| Crystal | Functional | Result |
|---|---|---|
| Si-site As at the junction of amorphous Ti0.50Si0.50 with Si (wide sample no. 1, plane 1, site no. 4, local environment: 3 Ti, 3 Si) | PET-MAD (a learned potential, unrelaxed) | segregation energy from the bulk -0.0403 eV |
| substitutional Se on the Si site (site 5, 7 Ti and 1 Ge neighbors) in the amorphous Ti0.50(Si,Ge)0.50 contact film on Si0.5Ge0.5 (sample 21) | r²SCAN (VASP, relaxed) | segregation energy from the bulk -2.66 eV; shift of the electron barrier 0.115 eV; volume added by the dopant 8.21 Å³ |
| Ga for Ge in the film (site 6, with 7 Ti and 2 Si as neighbours) at a contact of amorphous Ti0.62(Si,Ge)0.38 on Si0.5Ge0.5, sample 4 | HSE06+SOC | segregation energy from the bulk -0.418 eV; shift of the electron barrier -0.0207 eV |
| Ge-site B impurity in an a-Ti0.50(Si,Ge)0.50 film contacting Si0.5Ge0.5 (site 3 of sample 3, coordination shell of 5 Ti and 2 Ge) | PET-MAD (a learned potential, unrelaxed) | segregation energy from the bulk -0.0242 eV |